First-principles data

DFT (PBEsol) run on orthorhombic AsGaIn2Sb2 [Pmn21, orthorhombic], +1.2% uniaxial strain along [100] finished: energy difference ΔE with respect to the unstrained lattice = 0.843 meV/atom, tension-positive uniaxial stress = 0.778 GPa
DFT (PBEsol) run on tetragonal tungsten molybdenum oxide (WMoO6) [P4/mmm, tetragonal] finished: elastic constant C33 = 612.5 GPa, elastic constant C44 = 66.33 GPa, Poisson's ratio (Hill) = 0.276, isotropic aggregate VP = 8.406 km s⁻¹, transverse sound velocity vt of the polycrystalline aggregate = 4.676 km s⁻¹, Debye temperature (elastic) = 647.7 K
DFT (PBEsol) run on zinc oxide (ZnO), atomically thin sheet, +0.75% biaxial strain in its plane finished: calculated bandgap = 0.74 eV
Stillinger-Weber (force field) run on rhombohedral HgSSeZn [R3m, rhombohedral] (remark: without LO-TO splitting) finished: top zone-centre optical mode = 408 1/cm
DFT (PBEsol) run on orthorhombic BeCGeTe [I212121, orthorhombic], -2.4% uniaxial strain along [100], other dimensions held finished: density of states N(E) averaged over approximately EF ± 0.2 eV = 0.173 states/eV per atom, energy difference ΔE with respect to the unstrained lattice = 4.894 meV/atom, tension-positive uniaxial stress = -3.538 GPa
MACE-MPA-0 (machine-learned potential) run on Au5Sn [R32], +1.6% biaxial strain in the (10-10) plane, other dimensions held finished: energy difference ΔE with respect to the unstrained lattice = 6.157 meV/atom, average in-plane stress (σxx + σyy)/2 (tensile > 0) = 3.095 GPa
DFT (PBEsol) run on monoclinic GeO8TiZr2 [Cm, monoclinic], +1% biaxial strain in the (100) plane finished: average volume per atom = 13.2 Å³/atom
MACE-MPA-0 (machine-learned potential) run on Zr2HfSnTe8, sheet, -0.8% biaxial strain in its plane finished: energy difference ΔE with respect to the unstrained lattice = 0.848 meV/atom, average in-plane stress σ2D (+ tensile, − compressive) = -0.353 N/m